| compound | space group | system | method | remark | energy of substitution [eV] |
|---|---|---|---|---|---|
| Cr3Mn3Te8 | R-3m | Se substituting for Te (next to 3 Cr and 1 Mn), 1 in 16 | GGA-PBEsol | - | -0.49 |
| BaB2VO6 | R-3 | Zn substituting for B, 1 in 8 | HSE | doubtful: it includes the strain energy of another functional's geometry | 5.01 |
| Y$_3$Sc$_2$InN$_6$ | Cm | $\mathrm{O_{N}}$ center (next to 2 In, 3 Sc and 1 Y), 1 in 12 | GGA-PBEsol | - | -2.87 |
| CuBS$_2$ | I-42d | $\mathrm{Bi_{Cu}}$ center, 1 in 8 | GGA-PBEsol | - | 5.45 |
| MgCd$_5$S$_2$Te$_4$ | P3m1 | $\mathrm{Sb_{Te}}$ center (site 3 of 4), 1 in 12 | PET-OMat-S+D3(BJ) (machine-learned potential) | - | 1.46 |
| BaIrNiZn | R3m | Mg substituting for Zn, 1 in 8 | r²SCAN | - | 0.66 |
| BaTa$_4$O$_6$ | P4/mmm | $\mathrm{K_{Ba}}$ center, 1 in 4 | MACE-MPA-0 (machine-learned potential) | - | 0.66 |
| monoclinic wolframite scandium orthoniobate | - | $\mathrm{Ag_{Sc}}$ center, 1 in 4 | GGA-PBEsol | - | 10.34 |
| Ge$_5$Si$_3$C$_6$ | Cm | $\mathrm{P_{Ge}}$ center (site 5 of 5), 1 in 20 | r²SCAN | - | 0.47 |
| Sr$_3$Ca$_5$ | Cmmm | $\mathrm{Hf_{Ca}}$ center (site 2 of 3), 1 in 20 | r²SCAN+SOC | doubtful: it includes the strain energy of another functional's geometry | 2.62 |
| AgAlSe2O8 | C2/m | Zn substituting for Al, 1 in 4 | r²SCAN+rVV10 | doubtful: it includes the strain energy of another functional's geometry | 5.24 |
| PtTe | R-3m | $\mathrm{W_{Pt}}$ center, 1 in 14 | r²SCAN | doubtful: it includes the strain energy of another functional's geometry | 1.87 |
| barium tellurate | P2$_1$/c | $\mathrm{H_{O}}$ center (site 3 of 4), 1 in 32 | HSE | - | 3.58 |
| LaPd$_6$Bi | P4/mmm | $\mathrm{Sn_{Bi}}$ center, 1 in 4 | GGA-PBEsol | - | -1.05 |
| Cu$_2$Al$_3$ | P-3m1 | $\mathrm{Hf_{Cu}}$ center, 1 in 12 | MACE-MPA-0 (machine-learned potential) | - | 1.62 |
| TiIr3 | P63/mmc | V substituting for Ti, 1 in 6 | r²SCAN+SOC | - | 0.70 |
| YScN$_2$ | Pmm2 | $\mathrm{Si_{N}}$ center (site 6 of 8), 1 in 16 | r²SCAN | - | 7.14 |
| Ti$_6$O | P-31c | $\mathrm{C_{O}}$ center, 1 in 6 | r²SCAN+D3(BJ) | - | 4.29 |
| SrMnF5 | C2/c | S substituting for F (site 1 of 3), 1 in 20 | r²SCAN+rVV10 | not the ground state; doubtful: it includes the strain energy of another functional's geometry | 3.97 |
| Ta$_4$SnC$_2$As | P-6m2 | $\mathrm{Hf_{Ta}}$ center (site 1 of 2), 1 in 16 | r²SCAN+SOC | - | -0.96 |
| SnSi$_4$C$_5$ | P3m1 | $\mathrm{Sb_{Si}}$ center (site 1 of 4), 1 in 16 | mBEEF | doubtful: it includes the strain energy of another functional's geometry | 4.39 |
| CuAu-ordered copper indium disulfide | - | $\mathrm{Ge_{In}}$ center, 1 in 8 | SevenNet-0 (machine-learned potential) | - | 1.08 |
| Ca2RhAl3 | R-3m | La substituting for Ca, 1 in 8 | PET-OMat-S (machine-learned potential) | - | -0.26 |
| Hf2TaS5Te | P1 | Se substituting for S (site 2 of 5), 1 in 20 | HSE06+D3(BJ) | doubtful: it includes the strain energy of another functional's geometry | 0.25 |